First-principles data

| Compound | Case | Method | Remark | Computed mean energy of the Sn p level in the gap (above the valence band edge) [eV] | Computed bottom of the Sn p level in the gap (above the valence band edge) [eV] | Computed top of the Sn p level in the gap (above the valence band edge) [eV] | Occupied fraction of the Sn p-like level inside the energy gap [%] | Share on Sn of the Sn p level in the gap [%] |
|---|---|---|---|---|---|---|---|---|
| zinc-blende SiC (3C, F-43m) with 6.25% Sn substitution on the C sublattice (3.0×10²¹ dopants/cm³) | periodic charge-neutral doping, pristine r2SCAN lattice constants, SOC not included | LAK on r2SCAN geometries | not checked against measurements; the valence band edge is ill-defined | 0.75 | 0.30 | 1.19 | 100 | 35 |
| 4H-SiC:Sn (P63mc, [Sn] = 1.3×10²¹ cm⁻³, 2.78% of C sites) | r2SCAN cell dimensions of the dopant-free crystal, periodic neutral dopants, h site 4-fold coordinated by Si, local point group 3m, spin-orbit effects excluded | LAK on r2SCAN geometries | not checked against measurements; another form is close in energy, and other methods may prefer it; the valence band edge is ill-defined | 0.77 | 0.19 | 1.42 | 100 | 35 |